DFT results

compound, case, functional, remark, initial-state O 1s core-level binding energy shift relative to the O average in the defect-free film [eV], defect-induced initial-state shift in the O 1s binding energy of the same atom [eV]
a-InGaZnO (In:Ga:Zn = 5:1:3), "O atom (bonded to 2 In and 2 Zn; 3.09 Å from the defect) at an O vacancy holding one H (charge -1; as H on metal; the missing O was bonded to 1 In, 1 Ga and 1 Zn; nearest metals Zn at 1.5 Å, In at 2.1 Å, Ga at 2.5 Å, Zn at 3.3 Å and Zn at 3.4 Å)", r²SCAN, "not checked against measurements; a learned potential made the glass; it may ionize in a larger cell; metals trap two of the electrons, and in HSE06 such forms are almost never as stable as charge +1; without the cell's charged background, about 0.2 eV higher per unit of positive charge; with the core hole its sign may differ", -0.01, -0.29
a-GaZnO (Ga:Zn = 1:1), "O atom (bonded to 1 Ga and 2 Zn; 2.82 Å from the defect) at an O vacancy holding one H (charge -1; as H on metal; the missing O was bonded to 2 Ga and 2 Zn; nearest metals Ga at 1.7 Å, Zn at 2.1 Å, Ga at 2.3 Å, Zn at 2.4 Å and Zn at 2.8 Å)", r²SCAN, "not checked against measurements; a learned potential made the glass; it may ionize in a larger cell; metals trap two of the electrons; without the cell's charged background, about 0.2 eV higher per unit of positive charge; with the core hole its sign may differ", -0.67, -0.07
InGaZnO₄ with an amorphous structure, "O atom (bonded to 1 Ga and 2 Zn; 3.17 Å from the defect) at an O vacancy with one H 2.2 Å away (charge -1; as H on metal; the missing O was bonded to 1 In, 1 Ga and 1 Zn; the metals nearest to the vacant site are In at 1.6 Å, Ga at 1.7 Å, Zn at 2.5 Å, Zn at 2.7 Å and Ga at 3.7 Å)", r²SCAN, "not checked against measurements; a learned potential made the glass; metals trap two of the electrons, and in HSE06 such forms are almost never as stable as charge +1; without the cell's charged background, about 0.2 eV higher per unit of positive charge; with the core hole its sign may differ", -0.35, 0.10
amorphous In-Ga-Zn oxide (In:Ga:Zn = 1:1:2), "O atom (bonded to 2 Ga and 1 Zn; 2.85 Å from the defect) at an O vacancy holding one H (charge -1; as H on metal; the missing O was bonded to 2 Ga and 1 Zn; nearest metals Ga at 1.5 Å, Ga at 1.7 Å, Zn at 2.1 Å, Zn at 3.2 Å and Zn at 3.4 Å)", r²SCAN, "not checked against measurements; a learned potential made the glass; metals trap two of the electrons, and in HSE06 such forms are almost never as stable as charge +1; without the cell's charged background, about 0.2 eV higher per unit of positive charge; with the core hole its sign may differ", 0.22, -0.10
a-GaZnO (Ga:Zn = 5:1), "O atom (bonded to 3 Ga; 2.50 Å from the defect) (the lower in shift of 2 such) at an O vacancy holding two H (charge +2; as one H on metal and a hydroxyl; the missing O was bonded to 3 Ga; nearest metals Ga at 1.8 Å, Ga at 2.0 Å, Ga at 2.2 Å, Ga at 3.1 Å and Zn at 3.6 Å)", r²SCAN, "not checked against measurements; a learned potential made the glass; without the cell's charged background, about 0.2 eV higher per unit of positive charge; with the core hole its sign may differ", -0.14, 0.16
a-InGaZnO (In:Ga:Zn = 1:3:6), "O atom (bonded to 1 In and 3 Zn; 3.47 Å from the defect) at an O vacancy holding one H (charge +1; as H on metal; the missing O was bonded to 1 Ga and 3 Zn; nearest metals Zn at 1.7 Å, Zn at 2.1 Å, Ga at 2.7 Å, Zn at 2.7 Å and Ga at 3.5 Å)", r²SCAN, "not checked against measurements; a learned potential made the glass; without the cell's charged background, about 0.2 eV higher per unit of positive charge; with the core hole its sign may differ", 0.02, 0.03
amorphous In-Ga oxide (In:Ga = 1:5), "O atom (bonded to 2 In and 2 Ga; 3.95 Å from the defect) at interstitial H (charge +1; as a hydroxyl; nearest metals Ga at 2.4 Å, In at 2.6 Å, Ga at 2.7 Å, Ga at 2.9 Å and Ga at 3.0 Å)", r²SCAN, "not checked against measurements; a learned potential made the glass; without the cell's charged background, about 0.2 eV higher per unit of positive charge; with the core hole its sign may differ", 0.28, 0.09
a-InZnO (In:Zn = 5:1), "O atom (bonded to 3 In; 3.80 Å from the defect) at interstitial H (charge +1; as a hydroxyl; nearest metals In at 2.6 Å, In at 2.7 Å, In at 2.8 Å, In at 2.9 Å and In at 3.0 Å)", r²SCAN, "not checked against measurements; a learned potential made the glass; without the cell's charged background, about 0.2 eV higher per unit of positive charge; with the core hole its sign may differ", -0.13, 0.10
amorphous In-Ga-Zn oxide (In:Ga:Zn = 2:1:2), "O atom (bonded to 2 In and 1 Zn; to 3 In and 1 Zn without the defect; 2.81 Å from the defect) at an O vacancy holding one H (charge -1; as H on metal; the missing O was bonded to 3 In and 1 Ga; nearest metals Ga at 1.8 Å, In at 2.2 Å, In at 2.4 Å, In at 2.5 Å and Ga at 3.4 Å)", r²SCAN, "not checked against measurements; a learned potential made the glass; it may ionize in a larger cell; metals trap two of the electrons, and in HSE06 such forms are almost never as stable as charge +1; without the cell's charged background, about 0.2 eV higher per unit of positive charge; with the core hole its sign may differ", -0.41, -0.33
a-GaZnO (Ga:Zn = 2:1), "O atom (of a hydroxyl; neighbours Ga at 1.88 Å (which has 5 O), Zn at 1.90 Å (4 O); H at 0.989 Å; 0.99 Å from the defect) at interstitial H (charge +1; as a hydroxyl; nearest metals Ga at 2.4 Å, Zn at 2.5 Å, Zn at 2.6 Å, Ga at 2.7 Å and Ga at 3.0 Å)", r²SCAN, "not checked against measurements; a learned potential made the glass; includes a lasting rearrangement of the glass; without the cell's charged background, about 0.2 eV higher per unit of positive charge; with the core hole its sign may differ", -0.17, 0.40
Ga₂O₃ with an amorphous structure, "O atom (bonded to 3 Ga; 2.68 Å from the defect) at an O vacancy holding two H (charge 0; as two H on metals; the missing O was bonded to 3 Ga; nearest metals Ga at 1.8 Å, Ga at 1.9 Å, Ga at 2.0 Å, Ga at 2.8 Å and Ga at 3.2 Å)", r²SCAN, not checked against measurements; a learned potential made the glass; with the core hole its sign may differ, 0.09, 0.19
a-InGaZnO (In:Ga:Zn = 1:1:4), "O atom (bonded to 2 In and 2 Zn; 3.12 Å from the defect) at an O vacancy holding one H (charge +1; as H on metal; the missing O was bonded to 1 In, 1 Ga and 2 Zn; nearest metals Ga at 1.8 Å, Zn at 2.0 Å, In at 2.5 Å, Zn at 2.6 Å and Ga at 3.2 Å)", r²SCAN, "not checked against measurements; a learned potential made the glass; without the cell's charged background, about 0.2 eV higher per unit of positive charge; with the core hole its sign may differ", 0.01, 0.02